According to LDA, BaSr$_3$Zn$_2$ intermetallic [P4mm, tetragonal] has a volume of 34.5 Å³ per atom. According to B3PW91, K2MgPbTe4 [#121] has a volume of 35.9 Å³ per atom. At the HSE06 level, Ag$_4$SnSb (silver tin antimonide) [P4/mmm, tetragonal] (+1.5% (110) biaxial strain) (remark: doubtful: the k-mesh, or the interpolation on it, may be too coarse) shows a volume of 20.6 Å³ per atom. At the LAK level, Lu$_2$RuAgC (lutetium ruthenium silver carbide) [P4/mmm, tetragonal] shows a volume of 18.7 Å³ per atom.